First-principles data

At the r²SCAN+U level, MnTiO4 (Cmmm) (species: H2) shows a −ΔE_rxn for H2 uptake of 2.50 eV per molecule and a gravimetric H2 uptake in the first step of 0.60 %.